Calculations on the etch step F2(g) → F (on a further Si) + F (on the site's neighbour Si and the site's own Sn), with the surface's Si-Sn (the named bond) parted (the first reaction of F2 near the Sn-Si back bond of (*Si)2SnF2; once the site has reacted with 1 F2; Sn in place of the reacting Si atom) on (100) silicon with a 2×1 dimer reconstruction and every dimer atom singly F-terminated (1.18 nm² surface cell) with HSE06-D3(BJ)//r²SCAN+rVV10 (remark: not checked against measurements) yield an adsorption energy before reaction (negative if bound) of -0.03 eV and a reaction energy (from the separated reactants to the product) of -5.50 eV.
Calculations on the gas-phase dissociative ionization e⁻ + BMe(OEt) → B(OEt)⁺ + CH3 + 2 e⁻ with B2GP-PLYP-D3(BJ)//ωB97X-D3(BJ) (remark: not checked against measurements) yield a thermochemical threshold energy at 0 K of 10.99 eV.
With rev-vdW-DF2//r²SCAN+rVV10, we obtain for the reaction Al* + Hacac(g) → Al(acac)* + H* (on O) at a top Al atom (originally bonded to 3 O) on clean a-Al2O3 (1.11 nm² surface cell) (remark: not checked against measurements; one patch of a glass that a learned potential made) a reaction energy of the ligand's uptake of -2.98 eV.
Calculations on bond scission in SiCl2CH3* giving CH3* and SiCl2* on C49-TiSi2(021) terminated by Si atoms (lattice constants a < c < b) with harmonic transition-state theory on RPBE//rev-vdW-DF2 yield a log10 of the forward rate constant in s⁻¹ (200 °C) of -1.1, a log10 of the forward rate constant in s⁻¹ (300 °C) of 1.3, a log10 of the forward rate constant in s⁻¹ (400 °C) of 3.0 and a log10 of the backward rate constant in s⁻¹ (300 °C, per site at unit coverages) of 0.2.
Calculations on initially bare AlN(10-10), after replacing 2.2 N per nm² by 3 F each (0.93 nm² cell) with r²SCAN+rVV10 yield a shift of the vacuum level from the unmodified surface (against the potential deep in the slab) of 2.41 eV.
Calculations on the etch step *RuF3 + *F → RuF4(g) (the Ru is an adatom, and takes F from the terrace) on Ru(0001) with 8.9×10¹⁴ F/cm² on its terrace (1.01 nm² surface cell) with r²SCAN+rVV10 yield a zero-point correction to the activation barrier (from the start of the path) of -0.01 eV.
Calculations on Ag at the Σ13 (320)[001] symmetric tilt grain boundary in fcc Cu (one solute atom per 0.69 nm²) with RPBE (remark: only its sign in r2SCAN was checked against measurements) yield a Rice-Wang change in the work of separation per solute atom (negative if embrittling) (solute at its most stable site on either fracture surface) of -0.19 eV.
Calculations on an O atom (bonded to 2 In and 1 Zn; 3.70 Å from the defect) at an O vacancy holding one H (charge -1; as H on metal; the missing O was bonded to 3 In; nearest metals In at 2.0 Å, In at 2.0 Å, In at 2.2 Å, In at 3.3 Å and In at 3.8 Å) in In-Zn-O in the amorphous phase (In:Zn at. ratio 2:1) with r2SCAN (remark: such values missed their lab check; a learned potential made the glass; the structure isn't a minimum in HSE06; it may ionize in a larger cell; metals trap two of the electrons, and in HSE06 such forms are almost never as stable as charge +1; includes a lasting rearrangement of the glass) yield a quadrupole coupling C_Q of ¹⁷O of 4.90 MHz and a field-gradient asymmetry η of 0.50.
With PBE0-D3(BJ)//ωB97X-D3(BJ), we obtain for gaseous Ir(thd)(CO) (name: carbonyl(2,2,6,6-tetramethyl-3,5-heptanedionato)iridium) (remark: not checked against measurements) a vertical ionization energy of 7.34 eV, an adiabatic ionization energy of 7.24 eV, a vertical electron affinity of 1.20 eV, an adiabatic electron affinity of 1.62 eV and an anion vertical detachment energy of 2.28 eV.
Calculations on a Ga dangling bond with two As and one O back-bond near the Al2O3/Ga-terminated GaAs(001) interface (0.5 Å into the GaAs from interface 2, the lower cation-terminated (001) face of GaAs against Al2O3, total charge 0, reaction: Ga• + H2O → Ga-OH + H) with r2SCAN (remark: one path at one site in one model; the released atom ends up bonded, not free; not checked against measurements) yield an energy of the transition state relative to the neutral dangling bond alone and H2O in the gas of 0.39 eV.
With HSE06 (relaxed in HSE06) + transition-state theory with r²SCAN prefactors, we obtain for hydrogen interstitial (H_i) in a-In-Ga-Zn-O with In:Ga:Zn = 1:2:1 (171-atom cell, configuration 6) (remark: a learned potential made the glass; the activation energy is too high, to judge by measurements) an activation energy of the defect's diffusivity (charge +1, 100 to 400 °C) of 1.19 eV and a log10 of the diffusivity's Arrhenius prefactor in cm²/s (charge +1, 100 to 400 °C) of -1.7.
With rev-vdW-DF2, we obtain for Zn in place of one Nb atom in the top plane of the Nb(110) surface (remark: this method missed its lab check on pure metals) a substitution energy (Zn taken from solid Zn, Nb returned to solid Nb) of -0.43 eV and a segregation energy (from the like site 4.6 Å deep, negative if this site is favored) of -0.45 eV.
Calculations on the (102) twin boundary in monoclinic HfO2 with HSE06 (remark: not checked against measurements) yield a work of separation of 1.94 J/m².
Calculations on an In atom (neighbours O at 2.04, 2.06, 2.10, 2.25 and 2.41 Å; nearest metal Ga at 3.29 Å) in a-InGaZnO4 obtained at a quenching rate of 270 K ps⁻¹ (no defects, quench #6) with LAK ΔSCF on r²SCAN geometries (remark: not checked against measurements; a learned potential made the glass) yield a core-level In 3d binding-energy shift (relative to its element's mean in the defect-free film) of -0.02 eV.
Calculations on an N atom (in CH5GaN; bonded to 2 H and Ga; accepting 2 H bonds from N, donating an H bond to N) of the adsorbed product of the step N-GaMe2* + NH3 → N-GaMe(NH2)* + CH4 (earlier: GaMe3 binds at N-H and loses Me as CH4) on β-Si3N4(0001) (6.0 NH2/nm², 6.0 NH/nm²) (adsorbate coverage of 0.67 per nm²) with r²SCAN on r²SCAN+rVV10 geometries (remark: the product may have lower forms) yield a Bader charge of N (ground state) of -1.43 e, a Bader charge of N (with the core hole, counting its charge) of -1.29 e and an adsorbate's gain of Bader electrons with the core hole (which overstates the charge transfer) of 0.26.
With ωB97M(2)//PBE0-D3(BJ), we obtain for the gas-phase reaction [Li(NEtMe)]2 → 2 Li(NEtMe) (remark: not checked against measurements) a dissociation enthalpy at 298 K of 223.8 kJ/mol.
With one-shot HSE06 on r²SCAN+rVV10 orbitals and geometries, we obtain for a free-standing (-201) film of 6 cation layers cut from β (C2/m) Ga2O3 (indexed on a 12.2 × 3.0 × 5.8 Å cell, 2×1 cell, with 1 × (O replaced by 2 F) on each face per 45 Å² cell) (remark: not checked against measurements; the k-mesh can miss a band edge) an electron affinity (from the bulk band edge, mean of both faces) of 6.29 eV.
With r²SCAN-D4//ωB97X-D3(BJ), we obtain for the process TaCl5(OH2)(g) + e⁻ → TaCl4(OH2)(g) + Cl⁺(g) + 2e⁻ (remark: not checked against measurements) a thermochemical threshold energy at 0 K of 16.89 eV.
Calculations on an In atom (neighbours O at 2.12, 2.15, 2.21, 2.27, 2.29 and 2.38 Å; nearest metal In at 3.39 Å; 5.1 Å from the defect) at an O vacancy (charge +1; the missing O was bonded to 2 Ga and 1 Zn; nearest metals Ga at 1.8 Å, Ga at 1.9 Å, Zn at 2.1 Å, Ga at 3.2 Å and In at 3.5 Å) in a-InGaZnO (In:Ga:Zn = 10:1:1) with LAK on r²SCAN geometries (remark: a learned potential made the glass; it may ionize in a larger cell; this form is never the stable one in HSE06) yield a net s spin on the atom (in its PAW sphere) of 0.004 electrons, a net p spin on the atom (in its PAW sphere) of 0.001 electrons and a net d spin on the atom (in its PAW sphere) of 0.000 electrons.
Calculations on antipolar orthorhombic (Pbca) ZrO2 with Y on 6.25% of the cation sites, Si on 3.12% of the cation sites and compensating vacancies on 1.56% of the O sites (stress-free, one quasi-random Zr29Y2SiO63 cell) with HSE06 on r²SCAN+rVV10 geometries (remark: not checked against measurements) yield a highest filled level relative to the polar Pca21 phase's (aligned at the anions) of -0.11 eV and a lowest empty level relative to the polar Pca21 phase's (aligned at the anions) of 0.05 eV.
With r2SCAN, we obtain for interstitial O at the metastable form of the coincidence interface of Al-terminated θ-CuAl2(001) with N-terminated WC-type TaN(0001) (interfacial solute density of one atom per 1.08 nm², 3:15 surface cells in coincidence at 15°, TaN side strained by 0.1% and -3.7%) (remark: this method missed its lab check; an idealized interface, with no sites tried inside the TaN; the clean interface may be only metastable; a lower structure may exist; the fracture surfaces are metastable; the host has moments that may be an artifact; the conductor would break within itself first) a Rice-Wang change in the work of separation per solute atom (negative if embrittling) (solute on the CuAl2 fracture surface) of 0.20 eV and a change in the work of separation per area (solute on the CuAl2 fracture surface) of 0.03 J/m².
Calculations on a pair of neutral Ne and P atoms in vacuum (ΔE = E_pair − ΣE_atom, lowest electronic state identified) with scalar-relativistic MP2 (remark: not checked against measurements) yield an interaction energy (2.4 Å apart) of 0.466 eV, an interaction energy (2.6 Å apart) of 0.235 eV, an interaction energy (2.8 Å apart) of 0.114 eV and an interaction energy (3 Å apart) of 0.052 eV.
With ωB97X-D3(BJ), we obtain for gaseous SiH3(SH)⁺ (doublet, cation of: (sulfanyl)silane) a zero-point energy of 0.908 eV, a lowest harmonic wavenumber of 150 cm-1 and a highest harmonic wavenumber of 2680 cm-1.
Calculations on a T-phase (P4mm) PbTiO3 (001) layer between two grounded Al (001) contacts (17 cation planes thick, ending in TiO2, fcc Al strained to fit the film, abrupt single-domain model, at the interface that the polarization points toward) with r²SCAN+rVV10 (remark: not checked against measurements) yield a distance from the film's outermost cations to the electrode's first plane of 1.98 Å, a buckling of the electrode's first plane of 0.00 Å, a Bader charge of the nearer half of the electrode of 4.41 e/nm², a mean Bader charge of the film's outermost O of -1.41 e and a greatest height of the film's O beyond its outermost cations of -0.07 Å.